At the r²SCAN+rVV10 level, the etch step (*Ge)(*GeH)2Ge(OCH3) + H2O(g) → (*Ge)(*GeH)Ge(OCH3)(OH) + *GeH2 (H2O breaking the Ge-Ge chain bond) on Ge(110), with one H on each top Ge atom (1.36 nm² cell) shows a new Ge-O bond length in the product of 1.81 Å and a new Ge-H bond length in the product of 1.53 Å.